Compound & Symmetry & Theory & Remark & Formation energy from the elements [eV atom⁻¹] & measured \\
\hline
rhombohedral ordered CdS$_{0.5}$Se$_{0.5}$ & R$\bar{3}$m & PBE & - & -0.50 & - \\
hexagonal ordered Si$_{0.5}$Ge$_{0.5}$ & P6$_3$/mmc & AM05 & doubtful: it includes the strain energy of another functional's geometry & 0.27 & - \\
tetragonal SrTi$_3$O$_6$ & P4/mmm & LDA & doubtful: it includes the strain energy of another functional's geometry & -3.04 & - \\
rhombohedral WTiCAl & R3m & PET-MAD-S 1.6 (machine-learned potential) & - & -0.46 & - \\
orthorhombic KLaSi$_4$ & Pmmm & SCAN & doubtful: it includes the strain energy of another functional's geometry & -0.23 & - \\
YMnSi & P4/nmm & PBEsol & - & -0.62 & - \\
monoclinic La$_2$AlLuO$_6$ & Pm & SevenNet-0 (machine-learned potential) & - & -3.37 & - \\
hexagonal LaYRh$_6$Sn$_4$ & P6/mmm & r²SCAN & doubtful: it includes the strain energy of another functional's geometry & -0.69 & - \\
monoclinic Ge$_{11}$C & Cm & PET-OMAD-S (machine-learned potential) & - & 0.19 & - \\
tetragonal MgPbO$_2$ & P4mm & SCAN & doubtful: it includes the strain energy of another functional's geometry & -1.87 & - \\
trigonal Ba$_2$SbNbTe$_6$ & P$\bar{3}$m1 & PET-MAD-S 1.6 (machine-learned potential) & - & -0.89 & - \\
orthorhombic MnCu$_3$ & Cmmm & LDA & not the ground state; doubtful: it includes the strain energy of another functional's geometry & 0.25 & - \\
orthorhombic TaSi$_2$ (tantalum disilicide) & Cmcm & PBEsol & - & -0.35 & TaSi2 (P6222): formation enthalpy = -27.9 kcal/mol (298 K) \\
tetragonal W$_3$Re & P4/mmm & r²SCAN & - & 0.03 & - \\
rhombohedral Co$_3$FeSi$_4$ & R3 & PBEsol & - & -0.70 & - \\
rhombohedral ZnZrH$_6$ & R$\bar{3}$m & PET-OMAD-S (machine-learned potential) & - & -0.06 & - \\
trigonal CuAl$_3$ & P$\bar{3}$m1 & PET-OMAD-S (machine-learned potential) & - & -0.03 & - \\
HfTi3O8 & Cm & r²SCAN & doubtful: it includes the strain energy of another functional's geometry & -3.46 & - \\
tetragonal AgBiOTe & P4/nmm & PBEsol & - & -0.60 & - \\
LiBaBi & P-6m2 & PBEsol & - & -0.81 & - \\
monoclinic HfTa$_3$Si$_4$ & Pm & r²SCAN & doubtful: it includes the strain energy of another functional's geometry & -0.52 & - \\
GdAgSi2 & C2/m & PBE+U & - & -0.33 & - \\
beta-MoSi2 & P6222 & LDA & doubtful: it includes the strain energy of another functional's geometry & -0.55 & MoSi2 (I4/mmm): formation enthalpy = -134 kJ/mol (298 K) \\
K2SnSe3 & P-1 & PET-OMat-S (machine-learned potential) & - & -0.90 & - \\
cubic MoAl$_{12}$ & Im$\bar{3}$ & MACE-MPA-0 (machine-learned potential) & - & -0.13 & - \\
SnHfTe4 & Imma, No. 74 & LDA & doubtful: it includes the strain energy of another functional's geometry & -0.41 & - \\
WMo2TaTe8 & Pm & PBE+D3(BJ) & - & -0.25 & - \\
hexagonal ErHf & P$\bar{6}$m2 & PBEsol & - & 0.12 & - \\
orthorhombic InGa$_3$N$_3$Sb & Pmm2 & PW91 & doubtful: it includes the strain energy of another functional's geometry & -0.04 & - \\
orthorhombic ordered HfSn$_{0.5}$Si$_{0.5}$O$_4$ & Imm2 & PBEsol & - & -2.85 & - \\
monoclinic Li$_7$Mn$_4$CoO$_{12}$ & C2 & LDA & not the ground state; doubtful: it includes the strain energy of another functional's geometry & -2.03 & - \\
orthorhombic Gd$_5$Fe$_4$Ni$_2$In$_{11}$ & Cmmm & PBE+U & - & -0.24 & - \\